Q: What does r2SCAN meta-GGA give for Ir₃TiY₂Si₄ in P4̄m2?
A: The ρλ along the worst axis is 24.7 ×10⁻¹⁶ Ω m².